r2SCAN+rVV10 run on α-cristobalite SiO2(101) surface with 4.9 single silanol groups per nm², band of the O-H stretch of hydrogen-bonded OH bonded to Si (one mode per cell) at the reacting site before the step O-Hf(OMe)3* + H2S → O-Hf(OMe)2(SH)* + MeOH (earlier: Hf(OMe)4 monomer binds at O-H and loses OMe as MeOH), simulation cell of 1.6 nm² (remark: not checked against measurements) finished: infrared intensity per cell for polarization perpendicular to the surface = 260 km/mol
DFT (PBEsol) run on ZnS(110) (B3 structure) with a partially dissociated H2S layer (1:1 with surface Zn, one-third present as SH + H), band of the less bonded S-H stretch of hydrogen-bonded SH2 bonded to Zn (one mode per cell) at the reacting site before the step S-H* + HfCl4 → S-HfCl3* + HCl, simulation cell of 1.2 nm² (remark: not checked against measurements; rough, from few k-points) finished: infrared intensity per cell, sum of the two in-plane polarizations = 2300 km/mol
r2SCAN+rVV10 run on (0001) face of beta-Si3N4 carrying 6.0 NH2 sites and 6.0 NH sites per nm², band of the wag of NH2 bonded to Hf and Si (mixed with the twist of NH2 bonded to Hf and Si; the highest in wavenumber of 4 such; one mode per cell) at the reacting site after the step N-H* + HfBr4 → N-HfBr3* + HBr, simulation cell of 1.5 nm² (remark: not checked against measurements; the product may have lower forms) finished: infrared intensity per cell for polarization perpendicular to the surface = 40 km/mol
DFT (PBEsol) run on amorphous InGaZnO4 surface with 6.9 OH groups per nm², band of the bend of OH bonded to Ga and In (the lower in wavenumber of 2 such; one mode per cell) at the reacting site after the step O-H* + SiH3(NiPr2) → O-SiH3* + HNiPr2, simulation cell of 1.2 nm² (remark: not checked against measurements; one small patch, and a learned potential made the glass; the product may have lower forms; less sure, as it couples to atoms that were held; rough, from few k-points) finished: infrared intensity per cell, sum of the two in-plane polarizations = 16 km/mol
DFT (PBEsol) run on clean Ir(111) surface, band of the bend of CH bonded to two C, Ir and Ru (the 3rd highest in wavenumber of 3 such; 2 modes per cell) at the reacting site after the step Ru(EtCp)2 → C14H17Ru* + H* (Ru(EtCp)2 dissociates at a C-H bond of an ethyl's CH3), simulation cell of 1.0 nm² (remark: not checked against measurements; the product may have lower forms) finished: infrared intensity per cell for polarization perpendicular to the surface = 120 km/mol
r2SCAN+rVV10 run on amorphous Al2O3 with 7.2 OH per nm², band of the O-H stretch of OH bonded to Al (the lower in wavenumber of 2 such; one mode per cell) at the reacting site before the step O-H* + HfCl4 → O-HfCl3* + HCl, 1.1 nm² cell (remark: not checked against measurements; one small patch, and a learned potential made the glass; other bonds also changed, which the equation doesn't show) finished: infrared intensity per cell for polarization perpendicular to the surface = 27 km/mol
rev-vdW-DF2 run on clean Ge(001)-2×1, band of the twist of BH2 bonded to two Ge (one mode per cell) at the reacting site after the step BH3(g) → BH2* + H* (at the two atoms of one dimer (bare Ge and bare Ge)), 2.6 nm² cell (remark: not checked against measurements; other bonds also changed, which the equation doesn't show; the product may have lower forms) finished: infrared intensity per cell for polarization perpendicular to the surface = 0.0 km/mol
rev-vdW-DF2 run on bare Ru(0001), band of the bend of CH bonded to two C (mixed with the bend of CH bonded to two C and Ru; one mode per cell) at the reacting site before the step C5H5* + H* → CpH (earlier: CpH dissociates at a bond to H), 1.0 nm² cell (remark: not checked against measurements) finished: infrared intensity per cell for polarization perpendicular to the surface = 0.2 km/mol
DFT (PBEsol) run on bare silicon (001) surface with a 2×1 reconstruction, band of the Si-N stretch of NH2 bonded to Si (one mode per cell) at the reacting site after the step NH3(g) → NH2* + H* (at the two atoms of one dimer (bare Si and bare Si)), simulation cell of 2.4 nm² (remark: not checked against measurements; the product may have lower forms; rough, from few k-points) finished: infrared intensity per cell, sum of the two in-plane polarizations = 19 km/mol
DFT (PBEsol) run on clean Rh(111) surface, band of the C-C stretch of CH3 bonded to C (2 modes per cell) at the reacting site after the step ZnEt2 → ZnEt* + Et*, simulation cell of 1.0 nm² (remark: not checked against measurements; the product may have lower forms) finished: infrared intensity per cell for polarization perpendicular to the surface = 4.0 km/mol
r2SCAN+rVV10 run on clean Al(111) surface, band of the rock of CH3 bonded to N (the 2nd highest in wavenumber of 3 such; one mode per cell) at the reacting site after the step SiMe3* → SiMe2* + Me* (earlier: SiMe3(NMe2) dissociates at its bond to NMe2), simulation cell of 1.1 nm² (remark: not checked against measurements; the product may have lower forms) finished: infrared intensity per cell for polarization perpendicular to the surface = 0.6 km/mol
rev-vdW-DF2 run on clean Mo(110) surface, band of the Mo-O stretch of O bonded to Mo (one mode per cell) at the reacting site after the step MoOCl4 → MoOCl3* + Cl*, simulation cell of 1.1 nm² (remark: not checked against measurements; the product may have lower forms) finished: infrared intensity per cell for polarization perpendicular to the surface = 56 km/mol
r2SCAN+rVV10 run on clean Cu(110) surface, band of the antisymmetric deformation of CH3 bonded to N (4 modes per cell) at the reacting site after the step SiMe3(NMe2) → SiMe3* + NMe2*, simulation cell of 1.1 nm² (remark: not checked against measurements; the product may have lower forms) finished: infrared intensity per cell for polarization perpendicular to the surface = 2.3 km/mol
r2SCAN+rVV10 run on hydroxylated m-HfO2(-111) (2.3 terminal OH and 2.3 μ-OH per nm²), band of the O-H stretch of hydrogen-bonded OH bonded to two Hf (one mode per cell) at the reacting site after the step O-H* + HfCp2Cl2 → O-Hf(C5H5)2Cl* + HCl, simulation cell of 1.3 nm² (remark: not checked against measurements; the product may have lower forms) finished: infrared intensity per cell for polarization perpendicular to the surface = 73 km/mol
r2SCAN+rVV10 run on saturated AlN(10-10) with one Al–OH bond per topmost Al and one N–H bond per topmost N, band of the O-H stretch of OH bonded to Al (one mode per cell) at the reacting site after the step O-H* + HfCl4 → O-HfCl3* + HCl, simulation cell of 0.9 nm² (remark: not checked against measurements; the product may have lower forms) finished: infrared intensity per cell for polarization perpendicular to the surface = 34 km/mol
r2SCAN+rVV10 run on Si0.5Ge0.5(100), dimers OH-terminated on Si and H-terminated on Ge, alternating sides along the row, band of the Ge-H stretch of GeH bonded to Ge and two Si (one mode per cell) at the reacting site before the step O-H* + Hf(NMe2)4 → O-Hf(NMe2)3* + HNMe2, simulation cell of 1.2 nm² (remark: not checked against measurements; one random arrangement of the alloy) finished: infrared intensity per cell for polarization perpendicular to the surface = 35 km/mol